First-principles data

According to rev-vdW-DF2, Sc₃P₂ (Pnma) has a nearest P–Sc separation of 2.590 Å and a nearest-neighbour Sc-Sc distance of 3.015 Å.